Simulation summary

Crystal & System & Functional & Remark & Result \\
\hline
bare Ir(111) & C atom (in C4H10AlO; bonded to 3 H and Al) of the adsorbed product of the step AlMe2(OiPr) → AlMe(OiPr)* + Me*, coverage 0.98 per nm² & PBEsol ΔSCF on r2SCAN+rVV10 geometries & not checked against measurements; the product may have lower forms & ΔBE (C 1s, adsorbate-free surface WF added) vs. C bonded to 3 H and Al in the gas-phase DMAI monomer, AlMe2(OiPr) -0.88 eV \\
the second intermediate in the aqueous cleavage of the Si-N bond of Si(OSiH3)(NH2)2-NHSiH3 (a cluster model of silicon oxynitride) by H3PO4 with H3O⁺ & 3 further explicit waters, etchant at 1 mol/L, its parts already together, associative path; at this point: adduct & ωB97M-V/SMD//B3LYP-D4 & - & Wiberg bond index (WBI) for the Si-N bond to the departing group 0.69; IAO net charge q(Si) of the central atom 1.75 e; intrinsic atomic orbital (IAO) charge of the departing nitrogen -1.19 e \\